{"formula": "Si3Ge (P-4m2) with P on 1.56% of the Ge sites (1.9×10²⁰ cm⁻³)", "case": "ordered alloy, periodic array of neutral dopants, at the undoped r2SCAN lattice, no spin-orbit coupling", "xc": "r²SCAN", "remark": "the same calculation in HSE06 missed its lab check", "m*_e,opt of the undoped host in the RBA at matched carrier density [m₀]": 0.450, "unscreened plasma frequency ħω_p (rigid-band model of the undoped host, same electron density) [eV]": 0.759}
{"formula": "wurtzite Al₀.₇₅Sc₀.₂₅N with 12.5% Lu on the cation sublattice", "case": "stress-free, Al₃₀Sc₁₂Lu₆N₄₈ SQS supercell, one configuration", "xc": "r2SCAN+rVV10", "open-circuit longitudinal sound velocity along the c axis [km/s]": 7.58}
{"formula": "wurtzite-structure GaN containing 4.17 at.% calcium and 4.17 at.% silicon relative to total cations", "case": "zero stress, one Ga₄₄Ca₂Si₂N₄₈ SQS supercell, coherent switching path through the planar layered-hexagonal structure", "xc": "HSE06 on r2SCAN+rVV10 geometries", "calculated E_g (at the transition state) [eV]": 2.67}
{"formula": "CN-covered Si-terminated TiSi(210) surface (cell axes b < c < a)", "case": "simulation cell of 0.97 nm² in the surface plane", "xc": "r2SCAN+rVV10//rev-vdW-DF2", "remark": "not checked against measurements; the surface itself rearranges; at best metastable in rev-vdW-DF2", "average formation energy ΔE_form per adsorbed species at 11.3 adsorbates/nm², with gaseous CH₄, NH₃ and H₂ as references [eV]": 3.29}
{"formula": "clean Si(001)-(2×1) terraces separated by rebonded SB steps", "case": "reaction SiHCl3(g) → SiCl3* + H* (dissociative adsorption) at the two atoms of the upper terrace's last dimer (bare Si and bare Si), 4.73 nm² slab cell", "xc": "RPBE//r2SCAN+rVV10", "remark": "not checked against measurements; the steps were kept buckled, though a level form with spins is lower in some methods", "pre-reaction adsorption energy, negative when bound [eV]": 0.18, "energy change on going from the separated reactants to the product [eV]": -1.56}
{"formula": "amorphous InGaZnO4 (cooled at 3 K/ps)", "case": "Ga atom (bonded to 5 O; 3.67 Å from the defect) at interstitial H (charge +1; as a hydroxyl; nearest metals Ga at 2.3 Å, Ga at 2.7 Å, In at 2.8 Å, Zn at 2.9 Å and In at 3.0 Å)", "xc": "r²SCAN", "remark": "such values missed their lab check; a learned potential made the glass; includes a lasting rearrangement of the glass", "⁷¹Ga quadrupolar coupling constant C_Q [MHz]": 14.1, "η (EFG)": 0.58}
{"formula": "Co(CO)₂(NO) + N₂ dissociation channel of the isolated Co(CO)₂(NO)(N₂) molecule", "xc": "r2SCAN-D4//ωB97X-D3(BJ)", "remark": "not checked against measurements", "bond dissociation energy at 0 K [eV]": 0.83}
{"formula": "a Si dangling bond (backed by three C) near the interface of Al2O3 on 4H-SiC(0001)", "case": "0.8 Å into the 4H-SiC from interface 1, the Si face, (0001), of 4H-SiC against Al2O3, total charge 0, reaction: Si• + H2O → Si-OH + H", "xc": "LC-ωPBE", "remark": "one path at one site in one model; an end point may not be fully relaxed; the path dips below its end; not checked against measurements", "total-energy change from initial to final state [eV]": -0.54}
{"formula": "gas-phase reaction Sb(tBu)3 → Sb(tBu)2 + tBu", "xc": "PBE0-D3(BJ)", "Sb-L bond length in the reactant (L = leaving ligand, bound through C) [angstrom]": 2.224, "total WMBO to the leaving ligand": 0.86, "relaxed force constant of the breaking bond [N/m]": 160, "Q_Bader(L), L = leaving ligand, reactant geometry [e]": -0.31, "unrelaxed electronic dissociation energy [kJ mol⁻¹]": 240}
{"formula": "decomposition of surface-bound CH₃CNH to surface-bound CH₂CNH and hydrogen adatom on Rh(111)", "xc": "harmonic transition-state theory on r2SCAN+rVV10//rev-vdW-DF2", "remark": "the same calculation in rev-vdW-DF2 missed its lab check on barriers; the slab's lower magnetic state isn't used", "lg(k_fwd/s⁻¹) at 200 °C": 5.6, "lg(k_fwd/s⁻¹) at 300 °C": 6.8, "lg(k_fwd/s⁻¹) at 400 °C": 7.7, "log10 of the backward rate constant in site⁻¹ s⁻¹ at 300 °C and unit coverages": 6.9}
{"formula": "Zn substituting for Si at the (011) twin boundary in C54 TiSi2", "case": "0.88 solute atoms per nm², with a the shortest axis and c the longest", "xc": "r²SCAN", "minimum Zn-Si distance [angstrom]": 2.34, "minimum Zn-Ti distance [angstrom]": 2.54, "net atomic charge of the Zn solute from Bader analysis [e]": -0.23, "GB expansion along the plane normal, referenced to the clean GB [angstrom]": 0.02}
{"formula": "amorphous In-Ga oxide (In:Ga = 3:1)", "case": "O atom (bonded to 3 In and 1 Ga; 2.94 Å from the defect) at an O vacancy holding two H (charge 0; as two H on metals; the missing O was bonded to 1 In and 2 Ga; nearest metals Ga at 1.8 Å, In at 2.2 Å, Ga at 2.5 Å, Ga at 2.9 Å and Ga at 3.5 Å)", "xc": "r²SCAN", "remark": "not checked against measurements; a learned potential made the glass; with the core hole its sign may differ", "O 1s BE shift (initial state only) vs. mean O BE of the defect-free film [eV]": 0.40, "initial-state chemical shift of the O 1s XPS binding energy from the same atom's defect-free value [eV]": 0.18}
{"formula": "cyclo[CH₂CH₂CH₂CHCH₂CH₂CHCH] adsorbate on the Si-terminated PtSi(011) facet (axes b < a < c)", "xc": "r2SCAN+rVV10//rev-vdW-DF2", "remark": "the same calculation in rev-vdW-DF2 missed its lab check", "E_form using CH₄ gas and H₂ gas as references [eV]": 5.92}
{"formula": "non-crystalline In-Zn oxide of metal composition In:Zn = 1:3", "case": "H atom (neighbours Zn at 1.89 Å (which has 5 O), Zn at 2.18 Å (4 O); nearest O at 2.19 and 2.48 Å) with the most spin in its sphere at interstitial H (charge 0; as H on metal; nearest metals Zn at 1.9 Å, Zn at 2.2 Å, Zn at 2.7 Å, Zn at 2.7 Å and Zn at 2.9 Å)", "xc": "HSE06 on r2SCAN geometries", "remark": "a learned potential made the glass; this form is never the stable one in HSE06", "isotropic hyperfine constant A_iso of ¹H [MHz]": 1116, "¹H hyperfine interaction along the principal axis of weakest coupling [MHz]": 1111, "A_mid(¹H) (hyperfine principal value of intermediate magnitude) [MHz]": 1117, "largest-magnitude principal value of the ¹H hyperfine tensor [MHz]": 1120}
{"formula": "the reaction MoOI2* → MoOI* + I* on Mo(321)", "xc": "r2SCAN+rVV10//rev-vdW-DF2", "remark": "this method puts whole depositions too far uphill; a bond is so stretched that an adsorbate may be little more than its pieces", "energy of reaction with all species adsorbed separately [eV]": -0.34}
{"formula": "amorphous Ga2O3", "case": "Ga atom (neighbours O at 1.87, 1.92 and 1.94 Å; nearest metal Ga at 2.88 Å; 1.91 Å from the defect) with the most spin in its sphere at an O vacancy (charge +1; the missing O was bonded to 2 Ga; nearest metals Ga at 1.7 Å, Ga at 1.9 Å, Ga at 3.0 Å, Ga at 3.5 Å and Ga at 3.6 Å)", "xc": "HSE06 on r2SCAN geometries", "remark": "a learned potential made the glass; this form is never the stable one in HSE06", "l = 0 component of the spin population in the atom's PAW augmentation sphere [electrons]": 0.156, "α minus β p-electron population in the atom's PAW sphere [electrons]": 0.122, "d component of the site-projected spin magnetisation (PAW sphere) [electrons]": 0.004}
{"formula": "Zr₃Cu₄Si₂", "sg": "P6̄2m", "case": "after r2SCAN structural relaxation", "xc": "r²SCAN", "average carrier speed at the Fermi level [×10⁵ m/s]": 2.87}
{"formula": "HfZrO4", "sg": "Pc", "case": "Ga on Hf's site next to interstitial H, polar orthorhombic phase, Hf and Zr in alternate (001) planes, charge 0, C1 symmetry", "xc": "RPBE at r2SCAN's lattice", "length of the defect's H-O bond [angstrom]": 0.987, "d(H···O) from the defect H to the closest acceptor it faces [angstrom]": 1.813}
{"formula": "amorphous SiO₂ with 4.1 OH/nm²", "case": "band of the O-H stretch of hydrogen-bonded OH bonded to Si (the highest in wavenumber of 3 such; one mode per cell) at the reacting site before the step O-H* + HfCl4 → O-HfCl3* + HCl, lateral cell size 1.5 nm²", "xc": "PBEsol", "remark": "not checked against measurements; one small patch, and a learned potential made the glass", "surface-normal component of the infrared intensity per cell [km/mol]": 11}
{"formula": "HfO₂ (polar orthorhombic Pca2₁) doped with Lu on 12.5% of the cation sublattice and charge-balanced by vacancies on 3.12% of O sites", "case": "zero stress, single Hf₂₈Lu₄O₆₂ SQS, lowest-energy unconstrained switching path found, 32 f.u. reversed", "xc": "HSE06 on r2SCAN+rVV10 geometries", "calculated E_g (at the transition state) [eV]": 5.66}
{"formula": "antiparallel bilayer of WSe2 in AbA BaB stacking", "case": "stacking notation starts at the bottom, capitals mark anions", "xc": "HSE06 on r2SCAN+rVV10 geometries", "remark": "not checked against measurements", "zone-center VBM energy with the top-side vacuum level set to zero [eV]": -5.413, "wavefunction weight on layer 1 from the bottom at the valence band edge E_v [%]": 50, "wavefunction weight on layer 2 from the bottom at the valence band edge E_v [%]": 50, "conduction band minimum at 0.53 of the way along Γ–K relative to the top vacuum level [eV]": -3.485, "layer 1 contribution to the CBM (layers counted from the bottom) [%]": 50, "layer 2 contribution to the CBM (layers counted from the bottom) [%]": 50}
{"formula": "oxygen atom at a regular site near the amorphous HfO₂/amorphous InGa₃Zn₂O₈ interface", "case": "4.0 Å into the amorphous InGa3Zn2O8 from interface 2, total charge +1, reaction: O-H → H on another O, sought towards the channel's middle", "xc": "HISS", "remark": "one path at one site in one model; not checked against measurements", "forward activation energy [eV]": 1.27}
{"formula": "amorphous In-Ga-Zn oxide (In:Ga:Zn = 1:3:2)", "case": "Ga atom (bonded to 5 O; 2.55 Å from the defect) at interstitial H (charge -1; as a hydroxyl; nearest metals Zn at 2.4 Å, Zn at 2.5 Å, Ga at 2.5 Å, Zn at 2.8 Å and In at 3.1 Å)", "xc": "HSE06 on r2SCAN geometries", "remark": "such values missed their lab check; a learned potential made the glass; metals trap two of the electrons, and in HSE06 such forms are almost never as stable as charge +1; includes a lasting rearrangement of the glass", "⁷¹Ga quadrupolar coupling constant C_Q [MHz]": 14.7}
{"formula": "gaseous Se(OH)⁻", "case": "singlet, anion of: hydroxoselenium", "xc": "ωB97X-D3(BJ)", "harm. freq. (mode 1/3, ascending) [cm⁻¹]": 576, "harm. freq. (mode 2/3, ascending) [cm⁻¹]": 1020, "harm. freq. (mode 3/3, ascending) [cm⁻¹]": 3897}
{"formula": "Si–Si bond scission by HF₂⁻ in water for the silicon model cluster SiH₂F–SiH₃", "case": "1 M etchant, 3 more waters treated explicitly, associative channel", "xc": "ωB97M-V/SMD//B3LYP-D4", "remark": "this method missed its lab check; in ωB97M-V/SMD it lies below a neighboring minimum, so is no barrier from that side", "Gibbs free energy of TS3 (Si–F bond formation with H transfer) relative to the separated reactants at 25 °C [kJ mol⁻¹]": 56.5, "free energy of TS4 (2 hydrogen transfers) relative to the isolated reactants at 25 °C [kJ mol⁻¹]": 34.4}
{"formula": "the aqueous conversion of [Co(HO2)3(H2O)3]⁻ (octahedral, quartet, ligand bound by 3 O, protonated at O ×3) to [Co(HO2)3(H2O)2]⁻ (trigonal bipyramidal, quartet, ligand bound by 3 O, protonated at O ×3)", "case": "balanced by liquid water; ligand, in any protonation state: peroxide", "xc": "ωB97M-V/SMD//B3LYP-D4 with no outer waters", "remark": "not checked against measurements", "ΔG° at 25 °C [kJ mol⁻¹]": -11.3}
{"formula": "3L MoSe₂ (AbA BaB AbA)", "case": "stacking notation starts at the bottom, capitals mark anions", "xc": "HSE06 on r2SCAN+rVV10 geometries", "remark": "not checked against measurements", "change in average atomic-site electrostatic potential from layer 1 to layer 2 (numbered from the bottom up) [mV]": 7.5, "change in average atomic-site electrostatic potential from layer 2 to layer 3 (numbered from the bottom up) [mV]": -7.5}
{"formula": "the aqueous cleavage of the Si-Si bond of SiH(OSiH3)(SiH3)-SiH3 (a cluster model of silicon's native oxide) by HF2⁻", "case": "3 further explicit waters, etchant at 1 mol/L, associative path", "xc": "ωB97M-V/C-PCM//B3LYP-D4", "remark": "this method missed its lab check", "free energy of the pre-reaction complex with respect to the isolated reactants at 25 °C [kJ mol⁻¹]": 41.2, "free energy of intermediate 1 (adduct) at 25 °C with respect to the separated reactants [kJ mol⁻¹]": 32.9, "free energy of the Si–Si cleavage transition state TS2 at 25 °C relative to the reactants at infinite separation [kJ mol⁻¹]": 69.3, "second-intermediate free energy referenced to the free reactants (bond broken, entering group bonded to the centre, 25 °C) [kJ mol⁻¹]": 61.1, "relative free energy of TS3 (2 H transfers, 25 °C, isolated reactants = 0) [kJ mol⁻¹]": 68.5, "G_rel of the product complex (25 °C, reference: infinitely separated reactants) [kJ mol⁻¹]": -99.0}
{"formula": "4H-silicon carbide", "case": "defect pair of fluorine at an interstitial site and fluorine at an interstitial site, 4H polytype, charge 0, C1 symmetry, local vibrational mode: the 2nd highest of 2, in a phonon gap", "xc": "RPBE at r2SCAN's lattice", "remark": "its lab check passed, but had no case like this", "vibrational frequency in the harmonic approximation [cm⁻¹]": 622}
{"formula": "isolated neutral Mn–Ba atom pair", "case": "most stable electronic state found, E = 0 for the dissociated atoms", "xc": "scalar-relativistic Hartree-Fock", "remark": "not checked against measurements", "interatomic potential at 1.3 Å [eV]": 51.00, "interatomic potential at 1.4 Å [eV]": 35.82, "interatomic potential at 1.5 Å [eV]": 25.84, "interatomic potential at 1.6 Å [eV]": 19.19, "interatomic potential at 1.8 Å [eV]": 11.21, "interatomic potential at 2 Å [eV]": 6.784}
{"formula": "hcp-Ti(0001)/bcc-Mo(110) interface", "case": "layers bottom-up, 14:15 surface cells, max. strain 0.7%, close-packed directions parallel", "xc": "PBEsol + Landauer transport", "remark": "the same calculation in r2SCAN missed its lab check; an idealized interface; may not be converged; its magnetic state is unsure", "specific resistance, ↑ spin channel only [fΩ m²]": 4.64, "RA of the spin-down channel alone [fΩ m²]": 4.65}
{"formula": "wurtzite-phase AlN in which 2.08% of the anions are replaced by carbon and 2.08% by oxygen", "case": "variable-cell relaxation to zero stress, Al₄₈CN₄₆O supercell", "xc": "r2SCAN+rVV10", "CN_eff(O)": 3.0, "mean bond distance of O to its bonded neighbours [angstrom]": 1.856}